Within HSE06, a Ta interstitial defect in c-boron nitride (remark: the guest may have taken a host atom's site) is found to have a distance from the Ta atom to its nearest neighbour, N (charge +3) of 1.84 Å and a distance from the Ta atom to its nearest neighbour, N (charge 0) of 1.86 Å.